First-principles data

Zr4CN in Imma
functional: r²SCAN
shear modulus G: 54 GPa
E: 143 GPa

GaGe$_2$As in I$\bar{4}$2d
functional: r2SCAN+rVV10
shear modulus G: 46 GPa
E: 113 GPa

Ba$_3$Pt$_2$O$_7$ in Cc
functional: r²SCAN
shear modulus G: 33 GPa
E: 86 GPa

Ca3Mo2O7 in Cc
functional: r2SCAN+U+rVV10
shear modulus G: 67 GPa
E: 177 GPa

Y$_3$Cu$_2$Ge$_4$ in C2/m
functional: r²SCAN
shear modulus G: 60 GPa
E: 148 GPa

LuCuS$_2$ in P3m1
functional: r²SCAN
shear modulus G: 40 GPa
E: 103 GPa

BaAl$_2$Sb$_2$O$_7$ in R32
functional: r²SCAN
shear modulus G: 25 GPa
E: 65 GPa

YRh$_2$Si in P6$_3$/mmc
functional: PBEsol
shear modulus G: 81 GPa
E: 211 GPa

Nb$_2$RuAl$_3$ in P6$_3$/mmc
functional: r²SCAN
shear modulus G: 99 GPa
E: 251 GPa

HgZn$_2$S$_3$ in Fdd2
functional: r2SCAN+rVV10
shear modulus G: 26 GPa
E: 70 GPa

CoNbO4 in C2/m
functional: r2SCAN+rVV10
shear modulus G: 80 GPa
E: 212 GPa

TbMn$_4$Si$_2$ in Cmmm
functional: r²SCAN
shear modulus G: 80 GPa
E: 189 GPa

MoMn$_3$B$_4$ in Pm
functional: r²SCAN
shear modulus G: 183 GPa
E: 439 GPa

FeCo$_5$Al$_4$ in R$\bar{3}$m
functional: r²SCAN
shear modulus G: 92 GPa
E: 236 GPa

Ca$_3$Be$_2$Ge$_4$ in C2/m
functional: r²SCAN
shear modulus G: 52 GPa
E: 123 GPa

WMoB$_2$ in Amm2
functional: r²SCAN
shear modulus G: 209 GPa
E: 522 GPa